Simulation summary

Formula; Space group; Case; Functional; Result
Sr5Ag2In; Fmmm; La on the Sr site (9-fold site), 1-in-20 replacement; DFT-PBEsol; mean density of states in a window of roughly ±0.4 eV centred on EF 0.858 states/eV per atom
TiRh2Ge; I4/mmm; -; DFT-PBEsol; "mean density of states in a window of roughly ±0.4 eV centred on EF 0.515 states/eV per atom; G_Hill 76.17 GPa; Young's modulus E in the Hill approximation 205.5 GPa; isotropic Poisson ratio (VRH) 0.349; aggregate compressional wave velocity VP 5.799 km s⁻¹; aggregate shear-wave velocity VS 2.792 km s⁻¹"
Ag5Al; Cmmm; neutral Ag vacancy (site 2 of 3), 36-atom host supercell; BEEF-vdW; mean density of states in a window of roughly ±0.4 eV centred on EF 0.302 states/eV per atom
HgInCl; I4/mmm; -; DFT-HSE06; mean density of states in a window of roughly ±0.4 eV centred on EF 0.069 states/eV per atom
MnSn4; Fmmm; -; DFT (LDA); "mean density of states in a window of roughly ±0.4 eV centred on EF 0.677 states/eV per atom; largest on-site spin moment 2.135 μB"
Sc5Pd2Au; I4/mcm; -; DFT-r2SCAN; mean density of states in a window of roughly ±0.4 eV centred on EF 1.036 states/eV per atom
Sc6SnSe5; C2/m; Al substituting for Sc (site 1 of 2), 1 in 24; DFT-HSE06; mean density of states in a window of roughly ±0.4 eV centred on EF 0.398 states/eV per atom
LaPd7; Fm-3m; Y on the La site, 1-in-4 replacement; DFT-r2SCAN; mean density of states in a window of roughly ±0.4 eV centred on EF 1.017 states/eV per atom
Sn2Si4CGe5; R3; neutral interstitial O atom, 24-atom host supercell; rVV10; mean density of states in a window of roughly ±0.4 eV centred on EF 0.122 states/eV per atom
TaW2Mo3; P4/mmm; Sn on the Ta site, 1-in-4 replacement; r2SCAN+SOC; mean density of states in a window of roughly ±0.4 eV centred on EF 0.507 states/eV per atom
Ca9In4N; P-1; neutral In vacancy, 28-atom cell; HSEsol; mean density of states in a window of roughly ±0.4 eV centred on EF 0.542 states/eV per atom
Ti6PtTe2; P-62m; neutral Pt on the Te site, 27-atom host supercell; HSE03; mean density of states in a window of roughly ±0.4 eV centred on EF 0.673 states/eV per atom
hcp Ti; -; Rh substitutional, 1-in-36 replacement; DFT-PBEsol; mean density of states in a window of roughly ±0.4 eV centred on EF 1.310 states/eV per atom
Sc2Pt4AlGe; Amm2; Ir on the Pt site (next to 1 Al, 2 Ge, 4 Pt and 4 Sc), 1-in-12 replacement; rev-vdW-DF2; mean density of states in a window of roughly ±0.4 eV centred on EF 0.360 states/eV per atom
CrCoAl5; P4/mmm; -; PBEsol+SOC; "mean density of states in a window of roughly ±0.4 eV centred on EF 0.477 states/eV per atom; largest on-site spin moment 2.380 μB; magnitude of the largest atomic orbital magnetic moment 0.010 μB"
Co2ZrSi2; I4/mmm; Na on the Zr site, 1-in-5 replacement; optPBE-vdW; mean density of states in a window of roughly ±0.4 eV centred on EF 0.573 states/eV per atom
TiTaNbIr; F-43m; neutral Ta vacancy, 32-atom host supercell; DFT-HSE06; mean density of states in a window of roughly ±0.4 eV centred on EF 0.686 states/eV per atom
rock salt TaC; -; Ir on the Ta site, 1-in-16 replacement; DFT-PBEsol; mean density of states in a window of roughly ±0.4 eV centred on EF 0.353 states/eV per atom
ScIrCoB2; I-4m2; -; DFT-r2SCAN; mean density of states in a window of roughly ±0.4 eV centred on EF 0.435 states/eV per atom
Sc5Ir3; P-1; Ti on the Sc site (site 2 of 3), 1-in-20 replacement; MS-B86bl; mean density of states in a window of roughly ±0.4 eV centred on EF 0.728 states/eV per atom
Ba15ZrCa8Au8; I4mm; -; HISS; mean density of states in a window of roughly ±0.4 eV centred on EF 0.817 states/eV per atom
Ba2AuIn4Ge3; C222; -; DFT-PBEsol; mean density of states in a window of roughly ±0.4 eV centred on EF 0.394 states/eV per atom
TaNbN; P-3m1; Zr on the Nb site, 1-in-8 replacement; r2SCAN-L; mean density of states in a window of roughly ±0.4 eV centred on EF 0.446 states/eV per atom
Rh2ZnGe; P4/mmm; -; r2SCAN-L; mean density of states in a window of roughly ±0.4 eV centred on EF 0.414 states/eV per atom